{"formula": "MAX-phase Ti2GaN (10-10) on hexagonal InGaO3 (0001)", "xc": "r2SCAN+rVV10", "shortest nearest-neighbour distance across the interface [angstrom]": 1.86, "interface dipole Δ [eV]": -0.19}
{"formula": "rhombohedral Sb (0001) on orthorhombic Ag2BaSnSe4 (010)", "xc": "r2SCAN+rVV10", "shortest nearest-neighbour distance across the interface [angstrom]": 3.29, "interface dipole Δ [eV]": -0.28}